Computed values

Compound & Symmetry & Case & Theory & Result \\
\hline
Ti2Co2In & P4/mbm & - & r2SCAN meta-GGA & electronic DOS in a window of about ±0.2 eV centered on the Fermi energy 0.738 states/eV per atom \\
U2Co2Al & P4/mbm & (100) surface, 10.5 Å film & DFT (PBEsol) & electronic DOS in a window of about ±0.2 eV centered on the Fermi energy 1.851 states/eV per atom; spin polarization around the Fermi energy 39.95 %; largest local magnetic moment (spin contribution) 1.897 Bohr magnetons \\
Y5Bi4Se & I4/m & (100) surface, 14.5 Å film & HISS & electronic DOS in a window of about ±0.2 eV centered on the Fermi energy 0.205 states/eV per atom \\
SnWS$_4$ & Cm & - & r²SCAN+rVV10 & electronic DOS in a window of about ±0.2 eV centered on the Fermi energy 0.257 states/eV per atom \\
Al$_3$AuSc$_2$ (10-10) & P6$_3$/mmc & 13.9 Å slab & r2SCAN meta-GGA & electronic DOS in a window of about ±0.2 eV centered on the Fermi energy 0.749 states/eV per atom \\
Zn$_2$Fe (110) & I4/mmm & 5.5 Å slab & DFT (PBEsol) & electronic DOS in a window of about ±0.2 eV centered on the Fermi energy 0.726 states/eV per atom; largest local magnetic moment (spin contribution) 2.376 Bohr magnetons \\
Ga$_3$ZnY$_4$ & Imm2 & - & r²SCAN+rVV10 & electronic DOS in a window of about ±0.2 eV centered on the Fermi energy 0.762 states/eV per atom \\
Ta$_2$TiTe$_4$ (110) & C2/m & 10.4 Å slab & optPBE-vdW & electronic DOS in a window of about ±0.2 eV centered on the Fermi energy 0.584 states/eV per atom; spin polarization around the Fermi energy 12.86 %; largest local magnetic moment (spin contribution) 0.793 Bohr magnetons \\
La$_4$Ca$_3$ & - & (101) film, thickness ≈ 11 Å, indexed as {771} in the underlying cubic cell & DFT (PBEsol) & electronic DOS in a window of about ±0.2 eV centered on the Fermi energy 1.506 states/eV per atom \\
Mn$_2$TiS$_6$ & C2/m & sheet, thickness of 2 layers & DFT-LDA & electronic DOS in a window of about ±0.2 eV centered on the Fermi energy 0.350 states/eV per atom; spin polarization around the Fermi energy -29.10 %; largest local magnetic moment (spin contribution) 2.665 Bohr magnetons \\
Zr3Mn2Zn & P4/mmm & - & DFT (PBEsol) & electronic DOS in a window of about ±0.2 eV centered on the Fermi energy 1.056 states/eV per atom \\
CuAu & Pm-3m & - & WC & electronic DOS in a window of about ±0.2 eV centered on the Fermi energy 0.306 states/eV per atom; mean Fermi speed 10.77 10⁵ m/s \\
Zr$_8$Sc & I4/mmm & - & DFT (PBEsol) & electronic DOS in a window of about ±0.2 eV centered on the Fermi energy 1.481 states/eV per atom; Voigt–Reuss–Hill shear modulus 27.30 GPa; Young's modulus (Voigt–Reuss–Hill average) 74.40 GPa; C$_{11}$ 135.5 GPa; C$_{12}$ 53.57 GPa; C$_{13}$ 81.53 GPa \\
CrCu8 & I4/mmm & (110) surface, 10.8 Å film & r2SCAN meta-GGA & electronic DOS in a window of about ±0.2 eV centered on the Fermi energy 0.352 states/eV per atom; spin polarization around the Fermi energy -3.70 % \\
Ti2TaNbC4 & P4mm & (110) surface, 6.6 Å film & r2SCAN meta-GGA & electronic DOS in a window of about ±0.2 eV centered on the Fermi energy 0.240 states/eV per atom \\
Mo$_6$WNb$_2$ & C2/m & - & DFT (PBEsol) & electronic DOS in a window of about ±0.2 eV centered on the Fermi energy 0.524 states/eV per atom; Voigt–Reuss–Hill shear modulus 116.4 GPa; Young's modulus (Voigt–Reuss–Hill average) 304.5 GPa; VRH Poisson's ratio 0.307; longitudinal sound velocity v$_l$ (polycrystalline) 6.157 km s⁻¹; transverse wave speed c$_T$ in a polycrystalline solid 3.246 km s⁻¹ \\